Simulation summary

DFT-r2SCAN predicts that Cu2HgO4Si in Pmn2_1, No. 31 has a longest Cu–X distance (X = first-shell neighbor) of 2.195 Å. DFT-r2SCAN gives As3CuGe2 in Cc, No. 9 (at 1.5 GPa) a longest Cu–X distance (X = first-shell neighbor) of 2.344 Å and a relative change in volume ΔV/V0 of -1.949 %.